Ni2PtAu in P4/mmm | DFT (r2SCAN) | μ0M: 0.42 T | electron spin polarisation at εF: -65 %